Calculated properties

| formula | case | functional | remark | result |
|---|---|---|---|---|
| aqueous-phase oxidation of Ga(OH)2(H2O)-PH2 (a model cluster for GaP) with H2O2 at the Ga-P bond | 1 M etchant, +6 explicit H2O, multi-step oxidation | PBE0-D3(BJ)/SMD//B3LYP-D4 | this method missed its lab check; includes the metal's uptake of water; the metal may hold too few waters | ΔG_RC relative to isolated reactants (T = 25 °C) -14.5 kJ mol⁻¹; activation free energy from the separated reactants to the first transition state (Ga–O bond formation) at 25 °C 41.6 kJ mol⁻¹; ΔG for forming the first intermediate, with the bond unbroken and a new non-water ligand on the metal, from the separate reactants at 25 °C -14.3 kJ mol⁻¹; free energy of the hydrogen-transfer transition state TS2 with respect to the isolated reactants at 25 °C 46.8 kJ mol⁻¹; Gibbs energy of the 2nd intermediate with respect to the infinitely separated reactants at 25 °C (bond retained, new group other than water coordinated to the metal) 10.6 kJ mol⁻¹; Gibbs energy of the third transition state relative to the separated reactants (P-O forming, Ga-P breaking, O-O breaking and H transfer, 25 °C) 69.5 kJ mol⁻¹ |
| interstitial hydrogen near the 4H-SiC(11-20)/SiO2 interface | depth 6.8 Å in 4H-SiC (interface 1), coordination 1C+1Si for q = +1, 4Si for q = -1 | r2SCAN meta-GGA | one site in one model; shallow levels aren't counted; its depth differs with its charge | equilibrium charge state for E_F = E_VBM of 4H-SiC 1 e; q(E_F = E_C), 4H-SiC -1 e |
| HBr on clean amorphous Al2O3 | coverage 0.90 per nm², reacted: split into Br (on Al) and H (on O), 1 Br-H bond opened | ωB97M-V//r2SCAN+rVV10 | not checked against measurements; one small patch, and a learned potential made the glass; other products may be lower | adsorption energy of the reacted state relative to the gas-phase molecule (negative if exothermic) -2.35 eV |
| O vacancy with added H and OH near the interface of SiO2 on Si(001) (model 3) | 0.3 Å deep in Si, measured from interface 1 | HSE06 hybrid DFT | one site in one model; shallow levels aren't counted; a lower structure may be missing | thermodynamically stable charge state across the entire band gap of Si 0.00 e |
| non-crystalline In–Ga–Zn oxide with [In]:[Ga]:[Zn] = 1:3:2 | O atom (bonded to 1 In and 2 Ga; 2.84 Å from the defect) at interstitial H (charge -1; as H on metal; nearest metals Ga at 1.8 Å, In at 1.9 Å, Ga at 3.1 Å, Ga at 3.3 Å and Ga at 3.3 Å) | r2SCAN meta-GGA | such values missed their lab check; a learned potential made the glass; usually not the lowest form at this charge; includes a lasting rearrangement of the glass | ¹⁷O quadrupole coupling C_Q (eQV_zz/h) 3.97 MHz; electric field gradient asymmetry parameter 0.17 |
| θ-TaN(0001), with a full layer of NH in the places of the next N | Hf atom (in C6H18HfN3; bonded to 3 N, and to 3 N of the surface) of the adsorbed product of the step N-H* + Hf(NMe2)4 → N-Hf(NMe2)3* + HNMe2, adsorbed at an areal density of 1.12/nm² | r2SCAN on r2SCAN+rVV10 geometries | an idealized termination; the program warned about the relaxation's electronic state; the product may have lower forms | initial-state Bader charge of Hf (no core hole) 2.42 e; Bader charge of Hf with the core hole (hole charge included) 2.39 e; Bader electrons gained by the adsorbate upon core-hole creation (overestimates the charge transfer) 0.72 |
| 4H-SiC | nearest-neighbor Si_C–F_C pair, 4H polytype, charge 0, spin 1/2, on the quasi-cubic site of C and the quasi-cubic site of C, about C1 symmetry, nucleus: Si with 4 C at 1.85 to 1.90 Å, 2.97 Å from the atom with the most spin | PBEsol on HSE06 geometries | - | atomic spin population (Voronoi partitioning) 0.017 electrons |
| Ge(111) with H termination away from the reaction site | reaction F* + H* → HF(g) (recombinative desorption) at two neighbouring top atoms (Ge-F and Sn-H), lateral cell area of 1.25 nm² | r2SCAN+rVV10 | this method missed its lab check on barriers | activation energy E_a 1.56 eV; reverse barrier height with respect to the products in their adsorbed state 0.30 eV; overall barrier height, largest energy difference between any state and a later, higher one, counting desorption 1.64 eV |